Simulation summary

According to r²SCAN, Al1 Ca1 Ge1 [Pnma] has a volume per atom of 21.7 Å³/atom.
According to r²SCAN, Al1 H1 O4 Si1 [P2_1/c] has a volume per atom of 7.7 Å³/atom.
At the r2SCAN+rVV10 level, Ba2 Pd4 Sb3 Sr1 [P-4m2] shows a volume per atom of 25.3 Å³/atom.
According to r²SCAN, Nb5W3 [P4/mmm] has a volume per atom of 17.1 Å³/atom.
At the r²SCAN level, TaNiRh2 [P4/mmm] shows a volume per atom of 13.7 Å³/atom.
At the r²SCAN level, Rh1 Ru1 Si2 [Cm] shows a volume per atom of 12.8 Å³/atom.
According to r²SCAN, ordered Ba1.5Ca0.5Si [Ibam] has a volume per atom of 37.5 Å³/atom.
At the r2SCAN+rVV10 level, Au1 Ba1 Np1 Te3 [Cmcm] shows a volume per atom of 32.5 Å³/atom.
At the r²SCAN level, Hf1 P1 Ti1 [Pnma] shows a volume per atom of 16.1 Å³/atom.
At the r2SCAN+rVV10 level, Ba1 Ga1 Li1 Sb2 [I-4m2] shows a volume per atom of 27.6 Å³/atom.
According to r²SCAN, Cu1 Hf1 Rh1 Sc1 [F-43m] has a volume per atom of 16.9 Å³/atom.
At the r2SCAN+U level, Ca1 Co1 Mg30 O32 [P4/mmm] shows a volume per atom of 9.5 Å³/atom.